[r²SCAN+U] NiInF4 (Amm2): net spin moment = 0.00 μ_B/atom